Calculated properties

According to r2SCAN, an In atom (bonded to 5 O and 1 H; to 5 O without the defect; 2.02 Å from the defect) at an O vacancy holding one H (charge +1; as H on metal; the missing O was bonded to 4 In; nearest metals In at 2.3 Å, In at 2.4 Å, In at 2.5 Å, In at 2.5 Å and In at 3.0 Å) in amorphous-phase In$_2$O$_3$ (remark: such values missed their lab check, which had only other elements; a learned potential made the glass; the sign means little, as η is near 1) has a quadrupole coupling C_Q of ¹¹⁵In of -97 MHz and a field-gradient asymmetry η of 0.92.